Simulation summary

Within r2SCAN, LuPdGa<sub>2</sub> [Cmcm] is found to have a formation energy of -0.82 eV per atom.

Within r2SCANh, Zn2Ge3O8 [P4332] is found to have a formation energy of -1.80 eV per atom.

HfTi<sub>5</sub>C<sub>4</sub> [Cm] was studied in r2SCAN, where its formation energy equals -0.89 eV per atom.

Ti<sub>2</sub>VO<sub>5</sub> [P2<sub>1</sub>/m] was studied in r2SCAN+U, where its formation energy equals -3.02 eV per atom.

V<sub>3</sub>Mn<sub>4</sub>Al [Pmmm] was studied in r2SCAN+rVV10, where its formation energy equals -0.29 eV per atom.

Within r2SCAN, monoclinic RuLaCa2O6 [Pc] is found to have a formation energy of -2.72 eV per atom.

GaAlSb2 [I-42d] was studied in r2SCAN, where its formation energy equals -0.25 eV per atom.

Within r2SCAN, CuInTeS [I2<sub>1</sub>2<sub>1</sub>2<sub>1</sub>] is found to have a formation energy of -0.45 eV per atom.

Within r2SCAN, InZr<sub>4</sub>Te<sub>8</sub> [P-3m1] is found to have a formation energy of -0.96 eV per atom.

Within r2SCAN+rVV10, Cu<sub>2</sub>ZnSiSeS<sub>3</sub> [P1] is found to have a formation energy of -0.63 eV per atom.

La2MgPdO6 [P21/c] was studied in r2SCAN, where its formation energy equals -2.71 eV per atom.

Li<sub>2</sub>TiCl<sub>6</sub> [P-31m] was studied in r2SCAN+rVV10, where its formation energy equals -2.00 eV per atom.